First-principles data

2H-MoS2 (P63/mmc) with Fe on 4.17% of the Mo sites (7.7×10²⁰ cm⁻³), bulk layered crystal, periodic array of neutral dopants, at the undoped r2SCAN+rVV10 lattice, site symmetry mm2, no spin-orbit coupling; TASK on r²SCAN+rVV10 geometries (remark: not checked against measurements; another form is close in energy, and other methods may prefer it); mean energy of the minority-spin Fe d level in the conduction band above the valence band edge: 1.67 eV; onset of the minority-spin Fe d-derived conduction-band states above the VBM: 1.57 eV; upper edge of the minority-spin iron d level in the conduction band above the valence-band maximum: 1.78 eV; filling of the minority-spin CB level with Fe d character: 0.0 %; share on Fe of the minority-spin Fe d level in the conduction band: 55 %